Calculated properties

Calculations on FeLiRb₂F₆ (space group P-3m1) with GGA-PBEsol yield a computed band gap of 1.46 eV.

With DFT-LDA, we obtain for NiCoPt₂Si₄ (space group Pm) (fixed Pt₂PdNiSi₄ cell) a computed band gap of 0.00 eV.

With PW91, we obtain for AlGa₂InO₆ (space group Cm) (at 6 gigapascals) a computed band gap of 2.30 eV.

With r2SCAN+rVV10, we obtain for Ru₃W (space group Pm-3m) a computed band gap of 0.00 eV.

Calculations on Zr3N2 (space group R-3c) (-1.5% biaxial strain in the (10-10) plane) with GGA-PBE yield a computed band gap of 0.00 eV.

Calculations on a free-standing 2D crystal of Sn₃ZnO₄ with HSE06 hybrid DFT yield a computed band gap of 3.45 eV.

Calculations on WZrSe4 (space group P3m1) (on the lattice of WPtSe4) with GFN1-xTB (tight binding) yield a computed band gap of 0.00 eV.

Calculations on Al₂NiCo (space group P4/mmm) ((100) in-plane biaxial strain of +1.2%) with LAK yield a computed band gap of 0.00 eV.